1. scheelite RbO4I: PBEsol (remark: doubtful: it includes the strain energy of another functional's geometry) ΔH_f -0.79 eV per atom
2. cubic monostrontium ruthenate in Pm-3m, No. 221: HSE03 (remark: not the ground state) calculated bandgap 0.00 eV; vs experiment: SrRuO3 (Pnma): band gap 0 eV (a metal, no gap)
3. tetragonal O5 Ti4 in I4/m, No. 87: revPBE density of electronic states g(E) within roughly 0.2 eV on either side of the Fermi level 0.450 states/eV per atom
4. InBNP in P3m1: PBEsol G_H 76.67 GPa, VRH Young's modulus 193.7 GPa, elastic constant C11 251.1 GPa, elastic constant C12 71.14 GPa, elastic constant C13 55.57 GPa, elastic constant C33 372.4 GPa
5. orthorhombic Ag1 Al3 Cu2 in Fmm2, No. 42: PET-OMat-S (machine-learned potential) ΔH_f -0.08 eV per atom
6. In2GaAlN4 in I-4: MACE-MPA-0 (machine-learned potential) ΔH_f -0.46 eV per atom
7. trigonal C4 Nb3 Ru2 Ta3 in P-3m1, No. 164, -1% uniaxial deformation along [1-100]: PBE volume 13.1 A^3/atom
8. monoclinic Al3 N8 Sc3 Y2 in Cm, No. 8, -2.4% (010) biaxial strain: PET-OMat-S+D3(BJ) (machine-learned potential) volume 10.9 A^3/atom